Simulation summary

- Mg2MnO3 in #139: DFT-r2SCAN enthalpy of formation -2.58 eV atom⁻¹
- GdBe13 in #226: r2SCAN+rVV10 (remark: the magnetic order is undecided) magnetization M 0.53 μB per atom
- As4O9F2 in I4/m: r2SCAN+D4 crystal density 3.99 g/cc, energy relative to the most stable decomposition products 26 meV atom⁻¹
- CrMoI6 in #146: r2SCAN+rVV10 maximum magnetic moment on an individual atom 3.13 Bohr magnetons, saturation magnetic polarisation J_s 0.25 T, ferromagnetic stabilization energy relative to the lowest competing magnetic order 3 meV per magnetic atom